DFT results

HSE06 on r²SCAN geometries gives an O atom (bonded to 3 Ga; 2.66 Å from the defect) at an O vacancy holding one H (charge +1; as H on metal; the missing O was bonded to 1 Ga and 3 Zn; nearest metals Ga at 1.9 Å, Zn at 2.1 Å, Zn at 2.7 Å, Zn at 3.3 Å and Zn at 3.4 Å) in amorphous InGaZnO4 of low density (5.53 g/cm³) (remark: such values missed their lab check; a learned potential made the glass) a C_Q(¹⁷O) of 5.09 MHz.